DFT results

Q: What does DFT (LDA) give for orthorhombic titanium germanide (Ti₅Ge) (Cmmm) (remark: doubtful: it includes the strain energy of another functional's geometry)?
A: The E_f is -0.28 eV atom⁻¹.

Q: What does optB88-vdW give for Ca3ZnAl3Ga2 (P-62m) (remark: doubtful: it includes the strain energy of another functional's geometry)?
A: The E_f is -0.45 eV atom⁻¹.

Q: What does DFT-r2SCAN give for tetragonal Cu2 La1 Lu1 O2 Se2 (P4mm) (under uniaxial strain of -1.6% in the [100] direction)?
A: The elastic strain energy is 2.009 meV per atom and the uniaxial normal stress (compression negative) is -2.369 GPa.

Task: estimate the DFT-r2SCAN result for Ti2ZnN (P63/mmc) (+1% biaxial strain in the (0001) plane).
Answer: calculated electronic band gap 0.00 eV

Q: What does rVV10+U give for cubic LaFeO3 (Pm-3m)?
A: The magnetic moment per atom is 0.99 μB/atom.
Measurements on LaFeO3 (orthorhombic perovskite, Pnma) find a saturation moment per atom of 0.0088 μB (single crystal, in a saturating field, weak ferromagnetic moment of canted antiferromagnet, bulk).

Q: What does DFT-PBEsol give for rhombohedral bismuth chromium aluminum oxide (Bi₂CrAlO₆) (R3) (remark: doubtful)?
A: The directionally averaged hole effective mass (harmonic mean) is 2.145 m_e.

Q: What does LDA (VWN) give for tetragonal Nb1 P2 Si2 Ta1 (P4mm)?
A: The density of electronic states g(E) within roughly 0.2 eV on either side of the Fermi level is 0.244 states/eV per atom.

Q: What does optB88-vdW give for tetragonal lithium niobium oxide (Li₃NbO₄) (I4/mmm)?
A: The E_f is -2.68 eV atom⁻¹.

Task: estimate the DFT-HSE06 result for monoclinic magnesium zinc chloride (MgZnCl₂) (C2/m).
Answer: calculated electronic band gap 1.48 eV

Q: What does DFT-PBEsol give for trigonal barium tin titanium oxide (Ba₃SnTi₂O₉) (P3̄m1) (remark: without LO-TO splitting)?
A: The top zone-centre optical mode is 742 cm⁻¹.

Q: What does WC give for rhombohedral molybdenum palladium selenide (Mo₃PdSe₈) (R3̄)?
A: The magnetic moment per atom is 0.31 μB/atom.

Task: estimate the PET-OMat-S (machine-learned potential) result for hexagonal titanium silicide (Ti₂Si) (P6̄2m).
Answer: V/N 15.8 A^3/atom

Q: What does MACE-MPA-0 (machine-learned potential) give for A15 Fe (under biaxial strain of +2.4% in the (001) plane, other dimensions fixed) (remark: without LO-TO splitting)?
A: The top zone-centre optical mode is 270 cm⁻¹.

Task: estimate the DFT (LDA) result for BaSeS (Cmcm).
Answer: directionally averaged hole effective mass (harmonic mean) 0.477 m_e

Q: What does CHGNet 0.3.0 (machine-learned potential) give for MgCN2 (R-3m) (+1% uniaxial strain along [0001], other dimensions held)?
A: The elastic strain energy is 1.153 meV per atom and the uniaxial normal stress (compression negative) is 3.020 GPa.

Task: estimate the BEEF-vdW result for monoclinic zirconium zinc nitride (Zr₂ZnN) (C2/m).
Answer: density of electronic states g(E) within roughly 0.4 eV on either side of the Fermi level 0.503 states/eV per atom

Q: What does rVV10 give for orthorhombic zinc bismuth chloride (ZnBiCl) (Cmcm)?
A: The calculated electronic band gap is 0.00 eV.

Task: estimate the DFT-PBEsol result for YScV2O8 (I-4).
Answer: E_f -3.02 eV atom⁻¹

Task: estimate the AM05 result for triclinic Ge1 Mg4 P8 Sn3 (P1).
Answer: calculated minimum direct energy gap 1.488 eV

Q: What does DFT-PBEsol give for SrYAl4 (I-4m2)?
A: The lowest zone-center optical phonon frequency (negative if imaginary) is 101.2 cm⁻¹.

Task: estimate the DFT-HSE06 result for Be2SnGeP4 (I-4).
Answer: lowest zone-center optical phonon frequency (negative if imaginary) 122.8 cm⁻¹

Q: What does r²SCAN-L give for tetragonal SrNiZnAl₂ intermetallic (I4mm)?
A: The V/N is 19.2 A^3/atom.

Q: What does DFT-HSE06 give for ZrWFe2 (P4/mmm)?
A: The density of electronic states g(E) within roughly 0.2 eV on either side of the Fermi level is 0.572 states/eV per atom, the spin polarization around the Fermi energy is -13.86 % and the largest local spin magnetic moment μ_spin is 2.917 μB.

Task: estimate the r²SCAN+rVV10 result for trigonal cadmium zinc sulfide (CdZn₂S₃) (P3m1) (under 1.5 GPa pressure).
Answer: V/N 20.7 A^3/atom

Task: estimate the r²SCAN+SOC result for trigonal Pt₃In₂Cu intermetallic (P3̄m1).
Answer: V/N 16.7 A^3/atom

Task: estimate the DFT-r2SCAN result for rhombohedral zinc molybdenum oxide (Zn₃MoO₆) (R3).
Answer: calculated electronic band gap 2.09 eV

Q: What does HISS give for TiRuCoGa (F-43m) (at 2 GPa)?
A: The lowest zone-center optical phonon frequency (negative if imaginary) is 242.7 cm⁻¹.

Q: What does PET-OMat-S+D3(BJ) (machine-learned potential) give for NbFeAs (F-43m)?
A: The lowest zone-center optical phonon frequency (negative if imaginary) is 238.3 cm⁻¹, the average κ_L at 300 K is 40.33 W/mK and the κ_l,avg (300 K, no isotope scattering) is 40.54 W/mK.

Q: What does PBEsol+D3(BJ) give for rhombohedral B1 Ga4 P4 Sb1 (R3m) (remark: doubtful: it includes the strain energy of another functional's geometry)?
A: The E_f is -0.05 eV atom⁻¹.

Task: estimate the r²SCAN+D3(BJ) result for trigonal Se2 Te2 Ti1 Zr1 (P3m1) (under uniaxial strain of +1% in the [112̄0] direction).
Answer: calculated electronic band gap 0.00 eV

Task: estimate the HISS result for tetragonal Hg2 Se1 Te2 Zn1 (I4̄m2).
Answer: calculated minimum direct energy gap 0.804 eV and directionally averaged hole effective mass (harmonic mean) 0.140 m_e

Q: What does GAM give for ScCo3C (Pm-3m)?
A: The density of electronic states g(E) within roughly 0.2 eV on either side of the Fermi level is 0.484 states/eV per atom.